Ca2Mn2O2SSe (P1, no. 1), Al_Mn center (9-fold site), 1 out of 8 by PBEsol+DMFT -> max. long-lived d moment (PM state) 4.793 Bohr magnetons, highest instantaneous on-site magnetic moment of the d electrons 4.815 Bohr magnetons